With HSE06, we obtain for the Ge_Al defect in B3 aluminum phosphide a nearest-neighbour distance d_NN of Ge (neighbour: P), charge +1 of 2.35 angstrom and a distance of the Ge atom from the lattice site, charge +1 of 0.02 angstrom.

With HSE06, we obtain for Ge on Ga's site in zinc-blende GaP (F-43m) a nearest-neighbour distance d_NN of Ge (neighbour: P), charge -1 of 2.42 angstrom and a distance of the Ge atom from the lattice site, charge -1 of 0.53 angstrom.